Calculated properties

As measured, BaTiO3 (perovskite) has a band gap of 3.2 eV (approximate, undoped). PBE0 gives rhombohedral barium titanate (+1.5% biaxial strain in the (0001) plane) a theoretical band gap of 4.61 eV.